First-principles data

PbS₆Zn₅ in P3m1 was studied in PBEsol, where its hole mass (harmonic mean over directions) equals 0.535 m_e.

S₂Se₅TeZr₄ in P3m1 was studied in MS-B86bl, where its density of states within about 0.4 eV of the Fermi level equals 0.210 states/eV per atom.

Hf₂Se₄Te₂Zr in P3m1 was studied in r2SCAN+rVV10, where its volume equals 27 Å³ per atom.

Within PET-OMat-S (machine-learned potential), Co₄FeGa₃ in P4/mmm is found to have an elastic constant C44 of 105.8 GPa, a Poisson's ratio (Hill average) of 0.322, a longitudinal speed of sound in a polycrystal of 5.516 km/s, a transverse speed of sound in a polycrystal of 2.825 km/s and an elastic Debye temperature of 412.8 K.